- HfMnPt$_6$ (P4/mmm): DFT-r2SCAN formation energy -0.84 eV/atom
- V$_2$B$_3$ (151) (Cmcm): DFT-r2SCAN surface energy 3.12 J/m2
- HfNb$_2$C$_2$ (0001) (R$\bar{3}$m): DFT-r2SCAN surface energy 2.65 J/m2
- Sc$_2$SiSe (Cmcm): r²SCAN+rVV10 formation energy -1.39 eV/atom
- ilmenite CdSnO$_3$ (11$\bar{2}$0): r²SCAN+rVV10 semilocal ionisation energy 7.42 eV, semilocal electron affinity 5.63 eV
- Y4TiN5 (Immm): DFT-r2SCAN volume 13.5 Å³/atom
- cubic SrNbO$_3$ (100): r²SCAN+rVV10 surface energy 1.65 J/m2
- InTe (Fm-3m): r²SCAN+rVV10 elongation of the equilibrium shape 1, flatness of the equilibrium shape 1, share of the equilibrium shape on its main form of face 40 %, mean surface energy of the equilibrium shape 0.40 J/m², formation energy of a 5 nm particle -0.297 eV per atom, sphericity of the equilibrium shape 0.95